Calculated properties

With r²SCAN+D3(BJ), we obtain for a sheet of GaSe (two layers, turned 180°, Se over a hollow) a binding energy of the two layers of 0.251 J/m².
With PET-OMat-S+D3(BJ) (machine-learned potential), we obtain for a 2D sheet of CdCl2 (parallel bilayer, Cl-on-Cd stacking) a binding energy of the two layers of 0.183 J/m².
Calculations on a sheet of WS2 (two layers, turned 180°, S over a hollow) with r²SCAN+rVV10 yield a binding energy of the two layers of 0.309 J/m².
With PBEsol+D3, we obtain for a sheet of Ga2SeS (two layers, turned 180°, S over Ga) a binding energy of the two layers of 0.371 J/m².
Calculations on a 2D sheet of InS (bilayer, one layer rotated by 180°, S at the hollow site) with PBE+D3(BJ) yield a binding energy of the two layers of 0.290 J/m².
With PBE+D3(BJ), we obtain for a 2D sheet of Bi2Se2Te (double layer, interlayer rotation 180°, Se at the Te top site) a binding energy of the two layers of 0.381 J/m².
With PET-MAD-S 1.6+D3(BJ) (machine-learned potential), we obtain for a 2D sheet of PtS2 (2L, θ = 180°, S aligned over a deeper S atom) a binding energy of the two layers of 0.471 J/m².
With rev-vdW-DF2, we obtain for a 2D sheet of GeSe (parallel bilayer, Ge-on-Se stacking) a binding energy of the two layers of 0.153 J/m².
Calculations on a 2D sheet of SnSSe (parallel-stacked bilayer, Se on top of Se) with PBE+D3(BJ) yield a binding energy of the two layers of 0.329 J/m².
With PET-MAD-S 1.6+D3(BJ) (machine-learned potential), we obtain for a 2D sheet of ordered In0.5Ga0.5S (parallel bilayer, S-on-Ga stacking) a binding energy of the two layers of 0.300 J/m².
With r²SCAN+D3(BJ), we obtain for a sheet of SnSe2 (two layers, parallel, Se over Se) a binding energy of the two layers of 0.171 J/m².
With PET-MAD-S 1.6+D3(BJ) (machine-learned potential), we obtain for a 2D sheet of MoS2 (bilayer, one layer rotated by 180°, S at the hollow site) a binding energy of the two layers of 0.441 J/m².
With PBE+D3(BJ), we obtain for a 2D sheet of InTe (bilayer, 180° twist, Te on top of Te) a binding energy of the two layers of 0.177 J/m².
Calculations on a sheet of CaCl2 (two layers, parallel, Cl over a deeper Cl) with PET-OMAD-S+D3(BJ) (machine-learned potential) yield a binding energy of the two layers of 0.251 J/m².
With DFT-LDA, we obtain for a 2D sheet of SnS2 (parallel bilayer, S-on-Sn stacking) a binding energy of the two layers of 0.187 J/m².
Calculations on a 2D sheet of MoTe2 (double layer, interlayer rotation 180°, Te at the Mo top site) with r²SCAN+rVV10 (remark: doubtful: two programs disagree under rev-vdW-DF2) yield a binding energy of the two layers of 0.345 J/m².
With MACE-MPA-0+D3(BJ) (machine-learned potential), we obtain for a 2D sheet of Sb2SeTe2 (double layer, interlayer rotation 180°, Te at the Sb top site) a binding energy of the two layers of 0.457 J/m².
Calculations on a 2D sheet of WSSe (parallel bilayer, Se-on-W stacking) with PBE+D3(BJ) yield a binding energy of the two layers of 0.536 J/m².
Calculations on a 2D sheet of ordered In0.5Ga0.5O (bilayer, one layer rotated by 180°, O at the hollow site) with optB88-vdW yield a binding energy of the two layers of 0.487 J/m².
With r²SCAN+D3(BJ), we obtain for a 2D sheet of Sb2Se2Te (bilayer, 180° twist, Se on top of Se) a binding energy of the two layers of 0.184 J/m².
Calculations on a sheet of GeSb2S4 (two layers, parallel, S over S) with rev-vdW-DF2 yield a binding energy of the two layers of 0.202 J/m².
With PBE+D3(BJ), we obtain for a 2D sheet of PtSe2 (bilayer, parallel stacking, Se above subsurface Se) a binding energy of the two layers of 0.565 J/m².
Calculations on a 2D sheet of ordered In0.5Ga0.5Se (bilayer, one layer rotated by 180°, Se at the hollow site) with PBE+D3 (remark: doubtful: it includes the strain energy of another functional's geometry) yield a binding energy of the two layers of 0.270 J/m².
Calculations on a 2D sheet of LaLuGeI2 (parallel-stacked bilayer, I on top of I) with PBE+D3(BJ) yield a binding energy of the two layers of 0.169 J/m².
With PET-MAD-S 1.6+D3(BJ) (machine-learned potential), we obtain for a sheet of SbGaSe2S (two layers, turned 180°, Se over Sb) a binding energy of the two layers of 0.375 J/m².
Calculations on a 2D sheet of ZrS2 (bilayer, 180° twist, S on top of S) with PET-MAD-S 1.6+D3(BJ) (machine-learned potential) yield a binding energy of the two layers of 0.234 J/m².
With PBE+D3(BJ), we obtain for a 2D sheet of MoSe2 (parallel-stacked bilayer, Se on top of Se) a binding energy of the two layers of 0.353 J/m².
Calculations on a 2D sheet of Hf2N2IBr (double layer, interlayer rotation 180°, I at the N top site) with PBE+D3(BJ) yield a binding energy of the two layers of 0.329 J/m².
Calculations on a sheet of SbBiSeTe2 (two layers, turned 180°, Te over Te) with PBE+D3(BJ) yield a binding energy of the two layers of 0.237 J/m².
With PBE+D3(BJ), we obtain for a 2D sheet of BiSbSe3 (bilayer, 180° twist, Se on top of Se) a binding energy of the two layers of 0.220 J/m².
Calculations on a 2D sheet of Cr2S2Se (parallel-stacked bilayer, S on top of S) with PBE+D3(BJ) (remark: doubtful: the reference from which the result counts may be unsound) yield a binding energy of the two layers of 0.507 J/m².
With PBE+D3(BJ), we obtain for a 2D sheet of SnZnSe2 (bilayer, 180° twist, Se on top of Se) a binding energy of the two layers of 0.208 J/m².